Computed values

Formula & Space group & Functional & Theoretical bandgap [eV] \\
\hline
intermetallic U₂OsAl₃ & P6₃/mmc & HSE06 & 0.0 \\